| compound | symmetry | functional | magnetic moment [μB/atom] |
|---|---|---|---|
| Mg2SeS | R-3m | r²SCAN | 0.00 |